First-principles data

According to WC, the (11-20) CuAg surface (R-3m, No. 166) (9.6 Å thick) has a density of states within about 0.2 eV of the Fermi level of 0.285 states/eV per atom.
According to PBEsol, Si2CGe (R3m) has a density of states within about 0.2 eV of the Fermi level of 0.241 states/eV per atom and a mean Fermi velocity of 8.307 10⁵ m/s.